{"formula": "CaPdPb (11-21) surface", "sg": "P-62m", "xc": "r2SCAN", "surface formation energy [J/m²]": 0.74}
{"formula": "PaVO5", "sg": "Pbcm", "xc": "HSE06", "cell volume per atom [A^3/atom]": 13.3}
{"formula": "Ag5Cr2F12", "sg": "P-1", "xc": "r2SCAN", "density [g/cm³]": 5.39, "decomposition energy (negative if stable) [meV per atom]": 3, "cohesive energy Ec [eV atom⁻¹]": 3.71, "density of states at the Fermi energy [per eV per atom]": 0.33}
{"formula": "Ba2Y2O5", "sg": "Pbam", "xc": "Boltzmann equation in r2SCAN", "fractional contribution of intermode tunnelling to κph at room temperature from the phonon Boltzmann equation in r2SCAN [%]": 15.16, "anisotropy factor κ_lat(max)/κ_lat(min) at room temperature from the BTE with the r2SCAN meta-GGA": 1.14, "smallest principal value of the lattice thermal conductivity tensor at room temperature from the Boltzmann transport equation with r²SCAN [W/m-K]": 2.23, "mean ratio of phonon line width to phonon frequency at room temperature (DFT-BTE, r2SCAN) [%]": 3.86, "average lattice thermal conductivity at room temperature (r2SCAN) [W/m-K]": 2.42}
{"formula": "tetragonal perovskite TiSnO3", "xc": "HSE06", "net magnetic moment μ [μ_B/atom]": 0.00}
{"formula": "M'-type YTaO4", "xc": "r2SCAN", "r2SCAN Boltzmann-transport lattice thermal conductivity κl along the best-conducting direction at room temperature [W/m-K]": 7.92}
{"formula": "Zr6Co23", "sg": "Fm-3m", "xc": "r2SCAN+DMFT at 600 K with a fixed double counting", "light transmittance τv (metal film, thickness 10 nm, DMFT) [%]": 17, "paramagnetic gap from the DMFT optics calculation [eV]": 0.0, "ratio of DMFT to DFT optical spectral weight up to 0.5 eV [%]": 86, "DMFT-calculated linear absorption coefficient for 5000 nm light [per μm]": 36.7, "reflectivity at 5000 nm (DMFT) [%]": 88, "share of incident solar energy absorbed by a flat surface in DMFT [%]": 33.1}
{"formula": "K3B6O10Cl", "sg": "R3m", "xc": "r2SCANh", "computed direct band gap [eV]": 6.89, "density [g/cm³]": 2.43, "decomposition energy (negative if stable) [meV per atom]": -9, "observed": "density 2.428 g/cm³ (calculated from X-ray cell, X-ray diffraction)"}
{"formula": "PrCoGe", "sg": "P4/nmm", "xc": "r2SCAN", "bulk modulus [GPa]": 72}
{"formula": "HfAl4C4", "sg": "P-3m1", "xc": "r2SCAN, with independent particles", "thin-film extinction coefficient (k) at λ = 365 nm": 0.46, "Re(ñ) of the film at 365 nm": 2.83}
{"formula": "NdNiO3", "sg": "Pnma", "xc": "r2SCAN", "remark": "4f moments left out", "highest magnetic moment on any atom [Bohr magnetons]": 0.97, "net magnetization [T]": 0.21, "spin polarization ratio at the Fermi energy (absolute value) [%]": 100, "energetic preference for ferromagnetism over the lowest-lying alternative ordering [meV per magnetic atom]": 16, "observed": "ordered moment 0.8 μB (perovskite, for Nd, 0.2 K, small-moment Nd site)"}
{"formula": "La3B2N3", "sg": "P2/m", "xc": "r2SCAN", "formation energy per atom [eV atom⁻¹]": -1.32}